Computed values

r²SCAN gives Mn2CoB2 (P4/mbm) a bulk modulus B_0 of 221 GPa.

r²SCAN predicts that Fe5AlSi4 (C2/m) has a bulk modulus B_0 of 265 GPa.

r²SCAN gives ZnBe3Se4 (P-43m) a bulk modulus B_0 of 76 GPa.

r2SCAN+rVV10 gives KLuZnTe3 (Cmcm) a bulk modulus B_0 of 25 GPa.

r²SCAN gives Ba8SrAg6 (R-3) a bulk modulus B_0 of 15 GPa.

r²SCAN gives Sr2PdGe3 (Fmmm) a bulk modulus B_0 of 60 GPa.

PBEsol gives CuAlTe2 (I-42d) a bulk modulus B_0 of 58 GPa.

r2SCAN+rVV10 gives Pd2Te (Pnma) a bulk modulus B_0 of 120 GPa.

r²SCAN predicts that PrAuIn (P-62m) has a bulk modulus B_0 of 83 GPa.

r2SCAN+rVV10 gives BiScSe (P4/nmm) a bulk modulus B_0 of 55 GPa.

r²SCAN predicts that cubic potassium calcium fluoride has a bulk modulus B_0 of 55 GPa.

r²SCAN gives Ni5Ge (Cmme) a bulk modulus B_0 of 211 GPa.

r²SCAN predicts that Li2Mo3S4 (P1) has a bulk modulus B_0 of 74 GPa.

r²SCAN predicts that Ba2GaGeN (P2_1/m) has a bulk modulus B_0 of 44 GPa.

r²SCAN gives Rb3AlO3 (C2/m) a bulk modulus B_0 of 42 GPa.

r²SCAN gives Ti3Mn2Rh (P-3m1) a bulk modulus B_0 of 160 GPa.